Relaxed structures from a DFT study of Si on P's site at the Al core of the 30° Shockley partial in AlP (F-43m)

They can include metastable forms and reference structures, such as a clean host or a free molecule. Learned potentials proposed many of the starting structures, and made any amorphous part.

The defect in the dipole's cell (Al288P287Si, charge +3), relaxed in r2SCAN:
576
Lattice="20.7067 -18.9869 0.9243 19.6401 18.9869 -0.847 0 0 15.4947" pbc="T T T"
P 12.064 9.071 -0.36
Al 14.313 9.865 -0.263
Al 27.739 9.873 -0.295
P 14.331 12.253 -0.267
P 16.6 5.922 -0.194
Al 18.839 6.705 -0.157
Al 25.538 6.718 -0.19
P 18.813 9.076 -0.189
P 25.517 9.078 -0.217
Al 21.049 9.86 -0.178
P 21.05 12.231 -0.164
Al 16.584 13.035 -0.191
Al 23.283 13.017 -0.184
P 21.16 2.753 -0.058
Al 16.669 3.555 -0.119
Al 23.376 3.551 -0.066
P 23.321 5.915 -0.144
P 16.632 15.419 -0.14
P 23.303 15.387 -0.124
Al 18.894 16.209 -0.094
Al 14.698 0.402 0.048
P 12.535 -0.444 0.127
P 19.065 -0.399 0.068
P 25.766 -0.415 0.124
Al 21.289 0.388 0.072
Al 27.934 0.45 0.12
P 16.965 -3.551 0.197
P 23.704 -3.566 0.217
Al 19.193 -2.766 0.173
Al 12.556 -2.816 0.269
Al 25.938 -2.789 0.264
P 28.286 -6.722 0.384
Al 10.358 -6.073 0.442
P 10.396 -3.751 0.445
P 30.548 -3.499 0.397
Al 30.53 -5.916 0.47
P 8.101 -6.762 0.568
Al 5.88 -2.799 0.668
Al 32.826 -2.781 0.689
P 5.927 -0.416 0.799
P 33.051 -0.376 0.926
Al 3.77 0.425 0.892
P 39.743 -0.397 0.957
Al 37.519 0.411 0.972
P 4.087 2.778 1.137
Al 6.365 3.545 1.212
P 6.418 5.917 1.319
Al 33.359 3.675 1.366
P 33.357 6.013 1.435
Al 31.094 0.644 1.543
Al 8.68 6.671 1.5
P 9.25 -0.594 1.603
P 11.031 2.71 1.606
P 31.123 2.934 1.635
Al 28.874 6.782 1.647
P 28.871 9.129 1.635
Al 10.938 9.874 1.556
Al 13.271 3.541 1.727
P 13.215 5.913 1.652
P 26.669 5.946 1.748
Al 15.461 6.704 1.726
P 15.444 9.081 1.686
Al 17.688 9.866 1.74
Al 24.398 9.861 1.728
P 17.7 12.244 1.748
P 24.394 12.227 1.74
P 17.802 2.76 1.842
Al 26.693 3.589 1.828
P 19.967 5.916 1.791
Al 22.197 6.705 1.791
P 22.169 9.072 1.759
Al 19.944 13.029 1.777
P 19.99 15.404 1.836
Al 22.232 16.204 1.833
P 24.502 2.756 1.883
Al 20.033 3.548 1.867
Al 20.33 -15.412 2.048
P 15.731 -0.397 2.038
P 22.429 -0.41 2.025
Al 11.358 0.382 1.98
Al 17.953 0.396 2.005
Al 24.636 0.393 2.038
P 18.082 -16.211 2.071
P 20.39 -13.041 2.143
P 20.33 -3.558 2.118
Al 15.854 -2.764 2.137
Al 22.56 -2.778 2.136
P 29.122 -0.395 2.088
Al 22.636 -12.255 2.16
Al 15.958 -12.21 2.199
P 15.944 -9.852 2.235
P 22.655 -9.881 2.197
Al 18.181 -9.073 2.194
Al 24.9 -9.103 2.246
P 18.153 -6.707 2.186
P 24.893 -6.724 2.227
Al 20.387 -5.927 2.176
P 13.636 -3.566 2.228
P 27.107 -3.56 2.229
Al 13.677 -5.934 2.263
Al 27.138 -5.948 2.3
Al 9.222 -2.897 2.295
Al 29.352 -2.788 2.29
P 29.405 -9.923 2.386
Al 11.469 -9.092 2.373
P 11.455 -6.738 2.403
P 31.661 -6.713 2.433
Al 6.981 -5.982 2.515
Al 33.918 -5.949 2.588
P 6.996 -3.619 2.557
P 33.962 -3.554 2.636
Al 7.238 0.392 2.609
Al 36.239 -2.786 2.733
P 2.724 -0.406 2.83
P 36.404 -0.403 2.905
Al 0.513 0.406 2.857
Al 34.234 0.467 2.908
P 7.543 2.712 3.134
P 34.404 2.809 3.27
Al 32.249 6.77 3.401
Al 9.826 3.453 3.478
P 9.818 5.848 3.464
P 12.063 9.071 3.514
Al 29.98 3.669 3.603
P 30.013 6.004 3.561
Al 12.063 6.679 3.567
Al 14.313 9.86 3.611
Al 27.749 9.887 3.586
P 14.332 12.246 3.61
P 14.409 2.751 3.703
P 16.594 5.914 3.678
P 23.327 5.919 3.733
Al 18.834 6.704 3.716
Al 25.545 6.725 3.69
P 18.812 9.077 3.681
P 25.524 9.087 3.66
Al 21.05 9.865 3.695
P 21.06 12.239 3.707
Al 16.585 13.025 3.686
Al 23.296 13.031 3.687
P 16.636 15.405 3.744
P 23.349 15.408 3.745
P 21.169 2.756 3.818
P 27.823 2.786 3.768
Al 16.656 3.543 3.757
Al 23.385 3.554 3.814
Al 18.891 16.201 3.783
P 19.101 -0.402 3.941
Al 14.542 0.392 3.94
P 21.426 -16.211 3.978
Al 17.007 -15.39 4.027
Al 23.68 -15.417 4.002
Al 19.206 -2.769 4.047
P 12.281 -0.409 4.045
P 25.784 -0.416 3.993
Al 21.315 0.391 3.951
Al 27.961 0.44 3.996
P 17.045 -13.025 4.121
P 23.748 -13.046 4.099
Al 19.286 -12.238 4.089
P 19.292 -9.869 4.128
Al 21.533 -9.087 4.13
P 21.514 -6.715 4.12
Al 17.035 -5.925 4.125
P 16.983 -3.559 4.069
P 23.706 -3.566 4.091
Al 12.492 -2.772 4.148
Al 25.943 -2.79 4.141
Al 26 -12.268 4.17
P 26.029 -9.888 4.194
Al 14.831 -9.078 4.186
P 14.807 -6.718 4.183
Al 23.755 -5.941 4.152
P 12.601 -9.873 4.276
Al 28.28 -9.114 4.301
P 28.289 -6.719 4.258
Al 10.303 -5.911 4.324
Al 30.534 -5.916 4.347
P 10.255 -3.508 4.333
P 30.553 -3.501 4.274
P 8.095 -6.738 4.445
Al 5.953 -2.794 4.535
Al 32.835 -2.794 4.578
P 6.215 -0.418 4.623
Al 3.95 0.393 4.733
P 33.062 -0.392 4.804
P 39.733 -0.408 4.844
Al 37.536 0.414 4.871
P 4.116 2.761 4.998
Al 6.382 3.533 5.067
P 6.426 5.91 5.18
Al 33.371 3.663 5.253
P 33.362 6.005 5.318
Al 8.683 6.671 5.367
Al 10.939 9.876 5.43
Al 31.128 0.631 5.493
P 10.986 2.68 5.505
P 31.138 2.922 5.524
P 13.203 5.893 5.528
Al 28.889 6.747 5.524
P 28.877 9.102 5.504
Al 13.246 3.516 5.61
P 26.675 5.935 5.623
Al 15.453 6.69 5.599
P 15.442 9.067 5.556
P 22.165 9.072 5.632
Al 17.687 9.858 5.613
Al 24.393 9.86 5.601
P 17.703 12.235 5.622
P 24.386 12.224 5.617
Al 19.946 13.025 5.648
P 17.804 2.76 5.712
Al 20.033 3.55 5.738
Al 26.711 3.577 5.712
P 19.965 5.917 5.662
Al 22.194 6.706 5.663
P 19.998 15.401 5.706
Al 22.239 16.207 5.694
P 15.744 -0.404 5.849
Al 17.959 0.396 5.847
P 24.515 2.752 5.76
P 18.081 -16.207 5.947
Al 20.327 -15.407 5.924
P 22.448 -0.407 5.907
Al 24.666 0.39 5.923
P 20.388 -13.037 6.017
Al 22.633 -12.248 6.034
P 20.332 -3.557 5.997
Al 15.853 -2.77 5.993
Al 22.563 -2.777 6.012
P 29.136 -0.402 5.961
Al 15.959 -12.212 6.077
P 15.945 -9.854 6.116
P 22.654 -9.876 6.07
Al 18.181 -9.073 6.071
Al 24.901 -9.1 6.122
P 18.153 -6.707 6.065
P 24.895 -6.722 6.101
Al 13.679 -5.942 6.119
Al 20.388 -5.927 6.052
P 13.636 -3.577 6.059
P 27.113 -3.56 6.104
Al 11.238 0.372 6.064
Al 11.467 -9.101 6.213
P 11.455 -6.747 6.206
Al 27.139 -5.946 6.176
Al 29.361 -2.791 6.175
P 29.407 -9.923 6.257
P 31.662 -6.712 6.31
Al 6.973 -5.988 6.401
Al 9.193 -2.892 6.396
Al 33.921 -5.954 6.466
P 6.972 -3.63 6.469
P 33.97 -3.563 6.518
Al 36.243 -2.787 6.613
P 2.764 -0.401 6.637
Al 0.553 0.407 6.692
Al 7.113 0.412 6.697
P 36.412 -0.404 6.788
Al 34.236 0.466 6.797
P 7.502 2.747 7.028
P 9.204 -0.585 7.074
P 34.41 2.808 7.158
P 9.809 5.859 7.339
Al 32.242 6.786 7.278
Al 9.8 3.47 7.365
P 30.025 5.969 7.447
Al 12.059 6.679 7.439
P 12.064 9.067 7.385
Al 27.74 9.869 7.448
Al 30.022 3.616 7.529
P 25.516 9.076 7.53
Al 14.316 9.849 7.482
P 14.34 12.23 7.478
P 14.432 2.755 7.573
Al 16.667 3.555 7.628
P 16.598 5.922 7.552
P 23.32 5.915 7.603
Al 18.837 6.706 7.59
Al 25.539 6.715 7.56
P 18.81 9.076 7.558
Al 21.046 9.861 7.57
P 21.048 12.232 7.584
Al 16.589 13.021 7.559
Al 23.28 13.019 7.563
P 16.648 15.401 7.618
P 23.301 15.389 7.623
P 21.163 2.753 7.689
P 27.844 2.777 7.651
Al 23.38 3.55 7.683
Al 18.906 16.202 7.657
P 21.44 -16.211 7.842
P 19.068 -0.398 7.814
Al 14.696 0.402 7.794
Al 21.294 0.388 7.818
Al 17.01 -15.391 7.907
Al 23.693 -15.418 7.862
P 16.965 -3.551 7.944
Al 19.194 -2.765 7.92
P 12.533 -0.445 7.874
P 25.833 -0.408 7.876
Al 28.035 0.435 7.905
P 17.05 -13.026 7.997
P 23.753 -13.046 7.963
Al 26.007 -12.276 8.038
Al 19.289 -12.237 7.965
P 19.295 -9.869 8.002
Al 21.535 -9.087 8.006
P 21.517 -6.715 7.993
Al 17.025 -5.92 7.999
Al 23.756 -5.938 8.025
P 23.71 -3.563 7.963
Al 12.555 -2.817 8.016
Al 25.946 -2.784 8.014
P 26.032 -9.895 8.066
P 12.584 -9.846 8.15
Al 14.822 -9.069 8.061
P 14.792 -6.706 8.059
P 28.291 -6.721 8.132
Al 28.282 -9.117 8.174
Al 10.357 -6.073 8.188
Al 30.535 -5.908 8.224
P 10.394 -3.751 8.192
P 30.561 -3.493 8.158
P 8.1 -6.766 8.312
Al 5.878 -2.797 8.415
Al 32.854 -2.776 8.459
P 5.925 -0.415 8.546
Al 3.768 0.425 8.639
P 33.081 -0.386 8.663
P 39.801 -0.406 8.704
Al 37.596 0.408 8.729
P 4.084 2.778 8.882
Al 6.363 3.542 8.958
Al 33.357 3.667 9.139
P 6.416 5.914 9.066
P 33.364 6.01 9.184
Al 8.678 6.666 9.247
Al 10.936 9.865 9.302
P 9.248 -0.594 9.35
P 11.029 2.71 9.353
P 13.214 5.911 9.399
Al 28.88 6.77 9.375
P 15.443 9.076 9.436
P 28.872 9.12 9.371
P 31.166 2.841 9.455
Al 13.27 3.54 9.474
P 19.965 5.916 9.537
P 26.673 5.937 9.491
Al 15.46 6.701 9.475
Al 22.194 6.705 9.536
P 22.167 9.073 9.505
Al 17.688 9.862 9.49
Al 24.396 9.862 9.473
P 17.701 12.238 9.502
P 24.392 12.228 9.486
Al 19.943 13.026 9.528
P 17.8 2.76 9.589
P 24.51 2.753 9.627
Al 20.031 3.549 9.612
Al 26.707 3.576 9.578
P 19.992 15.401 9.592
Al 22.233 16.203 9.585
Al 11.356 0.381 9.727
Al 17.951 0.397 9.749
P 18.103 -16.21 9.817
Al 20.343 -15.409 9.794
P 15.73 -0.397 9.784
P 22.44 -0.409 9.765
Al 24.653 0.389 9.771
P 20.396 -13.039 9.89
Al 22.64 -12.254 9.907
Al 15.96 -12.21 9.948
P 22.655 -9.881 9.943
Al 18.182 -9.071 9.941
P 18.154 -6.706 9.932
Al 20.388 -5.926 9.922
P 20.331 -3.557 9.864
Al 15.854 -2.764 9.883
Al 22.562 -2.777 9.881
P 29.205 -0.389 9.877
P 15.946 -9.852 9.983
Al 24.9 -9.104 9.992
P 24.892 -6.725 9.974
Al 13.676 -5.934 10.009
Al 27.135 -5.949 10.046
P 13.636 -3.567 9.974
P 27.104 -3.563 9.974
Al 9.221 -2.897 10.042
Al 29.345 -2.779 10.05
Al 31.368 0.542 9.965
P 29.402 -9.93 10.133
Al 11.467 -9.092 10.117
P 11.454 -6.737 10.149
P 31.659 -6.728 10.181
Al 6.979 -5.981 10.259
Al 33.923 -5.978 10.329
P 6.994 -3.617 10.303
P 33.974 -3.606 10.378
Al 7.236 0.391 10.358
Al 36.238 -2.802 10.483
P 2.735 -0.408 10.585
P 36.496 -0.426 10.643
Al 0.527 0.404 10.618
Al 34.364 0.481 10.569
P 7.541 2.711 10.881
P 34.456 2.824 11.011
Al 32.246 6.778 11.142
Al 9.825 3.451 11.226
P 9.817 5.845 11.212
Al 29.991 3.701 11.331
P 30.005 6.032 11.303
Al 12.062 6.676 11.315
P 12.062 9.066 11.262
Al 27.747 9.89 11.319
P 16.593 5.914 11.428
Al 25.544 6.724 11.428
P 18.812 9.076 11.432
P 25.524 9.087 11.402
Al 14.312 9.856 11.363
Al 21.05 9.864 11.443
P 14.331 12.239 11.363
Al 16.582 13.022 11.438
Al 23.296 13.031 11.436
P 14.408 2.752 11.451
P 27.836 2.78 11.515
Al 16.655 3.543 11.505
P 23.326 5.919 11.475
Al 18.834 6.703 11.465
P 21.06 12.238 11.457
P 16.633 15.402 11.5
P 23.35 15.407 11.496
Al 18.887 16.2 11.536
P 21.167 2.756 11.561
Al 23.382 3.554 11.552
P 21.431 -16.212 11.729
P 19.099 -0.402 11.683
P 25.773 -0.417 11.738
Al 14.542 0.393 11.687
Al 21.313 0.391 11.687
Al 27.957 0.419 11.727
Al 17.037 -15.371 11.773
Al 23.682 -15.419 11.751
P 23.747 -13.049 11.847
Al 19.297 -12.229 11.837
P 16.983 -3.558 11.816
P 23.703 -3.566 11.837
Al 19.206 -2.769 11.793
P 12.281 -0.409 11.792
P 17.06 -13.009 11.869
Al 25.998 -12.274 11.918
P 19.296 -9.862 11.875
P 26.022 -9.897 11.942
Al 14.832 -9.074 11.932
Al 21.536 -9.084 11.878
P 14.808 -6.714 11.929
P 21.514 -6.713 11.867
Al 17.036 -5.924 11.872
Al 23.754 -5.941 11.898
Al 12.492 -2.772 11.894
Al 25.938 -2.79 11.883
P 12.602 -9.866 12.021
Al 28.271 -9.128 12.048
P 28.269 -6.742 12.005
P 30.509 -3.559 12.017
Al 10.304 -5.91 12.069
Al 30.51 -5.948 12.092
P 10.255 -3.507 12.08
P 8.094 -6.736 12.186
Al 5.954 -2.795 12.284
Al 32.775 -2.821 12.265
Si 32.906 -0.379 12.306
P 6.216 -0.419 12.374
Al 3.95 0.391 12.489
P 39.737 -0.409 12.604
Al 37.539 0.413 12.632
P 4.116 2.759 12.749
Al 6.382 3.532 12.816
P 6.425 5.908 12.929
Al 33.369 3.67 12.979
P 33.363 6.013 13.056
Al 8.683 6.668 13.115
Al 31.031 0.715 13.167
P 28.87 9.128 13.245
Al 10.938 9.871 13.178
P 10.986 2.68 13.254
P 31.113 3 13.282
P 13.204 5.894 13.277
Al 15.453 6.692 13.349
Al 28.872 6.781 13.253
P 15.441 9.07 13.31
Al 24.396 9.859 13.346
Al 13.247 3.516 13.359
Al 26.699 3.583 13.436
P 19.967 5.916 13.41
P 26.669 5.942 13.364
Al 22.196 6.704 13.408
P 22.167 9.071 13.379
Al 17.687 9.859 13.363
P 17.702 12.237 13.374
P 24.389 12.223 13.364
Al 19.945 13.026 13.398
Al 22.238 16.207 13.444
P 17.805 2.76 13.459
P 24.504 2.756 13.501
Al 20.033 3.549 13.483
P 19.996 15.401 13.457
P 15.745 -0.403 13.595
P 22.429 -0.409 13.649
Al 17.96 0.396 13.592
P 18.092 -16.205 13.698
Al 20.333 -15.407 13.676
P 20.33 -3.557 13.744
Al 15.854 -2.769 13.74
P 29.094 -0.388 13.736
Al 24.638 0.393 13.653
P 20.392 -13.037 13.766
Al 15.96 -12.205 13.82
Al 22.635 -12.248 13.783
P 22.654 -9.876 13.818
Al 18.183 -9.07 13.818
P 18.153 -6.705 13.812
P 24.891 -6.723 13.849
Al 20.388 -5.927 13.8
P 13.637 -3.574 13.806
Al 22.56 -2.778 13.757
Al 11.239 0.372 13.812
P 15.946 -9.848 13.862
Al 24.899 -9.102 13.869
Al 13.68 -5.939 13.866
Al 27.135 -5.947 13.921
P 27.105 -3.559 13.85
Al 29.352 -2.782 13.906
P 29.405 -9.927 14.005
Al 11.468 -9.095 13.957
P 11.456 -6.742 13.953
P 31.658 -6.72 14.055
Al 6.975 -5.99 14.147
Al 9.195 -2.892 14.144
Al 33.911 -5.941 14.207
P 6.974 -3.632 14.217
P 33.942 -3.545 14.24
Al 36.213 -2.772 14.347
P 2.756 -0.401 14.393
Al 7.116 0.412 14.447
P 36.322 -0.383 14.51
Al 0.54 0.405 14.453
Al 34.123 0.516 14.451
P 9.206 -0.585 14.822
P 7.504 2.747 14.777
P 34.403 2.828 14.895
Al 32.244 6.796 15.016
Al 9.802 3.471 15.114
P 9.81 5.861 15.088
Al 29.963 3.716 15.224
P 30.002 6.046 15.187
Al 12.06 6.682 15.189
P 14.434 2.756 15.321
P 27.817 2.799 15.39
P 21.439 -16.213 15.597
Al 17.008 -15.386 15.648
Al 23.692 -15.418 15.614
P 17.048 -13.022 15.742
P 23.753 -13.047 15.713
Al 19.288 -12.236 15.711
P 19.294 -9.869 15.749
P 21.515 -6.716 15.742
Al 17.026 -5.918 15.747
Al 26.007 -12.277 15.786
P 26.031 -9.895 15.814
Al 14.823 -9.065 15.807
Al 21.534 -9.088 15.753
P 14.793 -6.702 15.807
Al 23.754 -5.941 15.773
P 12.585 -9.838 15.896
Al 28.28 -9.118 15.921
